At the DFT (r2SCAN) level, PdRh<sub>5</sub>Te<sub>8</sub> in F-43m, no. 216 shows an imaginary part of the dielectric constant due to interband transitions at 0.5 eV of 68, an imaginary part of the dielectric constant due to interband transitions at 0.75 eV of 33, an imaginary part of the dielectric constant due to interband transitions at 1 eV of 17, an imaginary part of the dielectric constant due to interband transitions at 1.25 eV of 16, an imaginary part of the dielectric constant due to interband transitions at 1.5 eV of 18 and an imaginary part of the dielectric constant due to interband transitions at 2 eV of 17.
At the DFT (r2SCAN) level, MnNiPtZn in I-4m2, no. 119 shows an ω<sub>p</sub> of 3.37 eV, an RMS Fermi velocity of 5.54 ×10⁵ m/s, a ρλ of 25.3 ×10⁻¹⁶ Ω m², a lowest plasma frequency ω<sub>p</sub> of 3.18 eV, a plasma frequency along the direction where it is highest of 3.72 eV and a resistivity–mean free path product along the best axis of 21.1 ×10⁻¹⁶ Ω m².
At the r²SCAN+U level, Mg<sub>11</sub>Mn<sub>2</sub>O<sub>13</sub> in Immm, no. 71 shows a mean atoms-in-molecules (AIM) charge on Mg of 1.74 e, a mean atoms-in-molecules (AIM) charge on Mn of 1.46 e and a mean atoms-in-molecules (AIM) charge on O of -1.70 e.
According to r²SCAN+rVV10, Sr<sub>2</sub>Au<sub>2</sub>SbP in P-6m2, no. 187 has an atomic volume of 25.4 Å³/atom.
According to DFT (r2SCAN), SrLa<sub>3</sub>Pt<sub>8</sub> in R3m, no. 160 has a Pt–Pt nearest-neighbor distance of 2.75 angstrom, a first-neighbor distance r(La–Pt) of 3.21 angstrom and a first-neighbor distance r(Sr–Pt) of 3.24 angstrom.
According to DFT (r2SCAN), YPtCuGe<sub>2</sub> in I-4m2, no. 119 has a calculated band gap E<sub>g</sub> of 0.00 eV.
At the DFT (r2SCAN) level, Fe<sub>2</sub>Pd<sub>6</sub>Al in Fmmm, no. 69 shows a K<sub>0</sub> of 171 GPa.
According to r²SCAN+rVV10, TlGdMnSe<sub>3</sub> in Cmcm, no. 63 has a hole eff. mass (b direction) of 0.81 m_e, a m*<sub>h</sub>,a of 0.82 m_e and a hole effective mass along [001] of 2.0 m_e.
According to DFT (r2SCAN), Mn2NiPt5 in Pbam has a first-neighbor distance r(Mn–Pt) of 2.67 angstrom and a first-neighbor distance r(Ni–Pt) of 2.67 angstrom.
According to hybrid DFT (HSE06), CrTiF6 in P-1, No. 2 has a calculated band gap E<sub>g</sub> of 2.67 eV.
According to r²SCAN+rVV10, Rb<sub>2</sub>Y<sub>2</sub>SnS<sub>6</sub> in C2/m, no. 12 has an energy separation ΔE to the next valence band of 0.00 eV.
At the r²SCAN+rVV10 level, VP<sub>5</sub>O<sub>15</sub> in P2<sub>1</sub>/m, no. 11 shows an atomic volume of 13.6 Å³/atom.